Simulation summary

Q: What does r2SCAN give for W at the Σ19 symmetric tilt grain boundary of bcc Mo with boundary plane (116) and tilt axis [1-10] (on a Mo site at a distance of 3.3 Å from the grain boundary plane, 1 solute atom per 0.61 nm² of boundary) (remark: this method missed its lab check)?
A: The segregation energy ΔE_seg from a bulk Mo substitutional site (negative if bound) is 0.02 eV.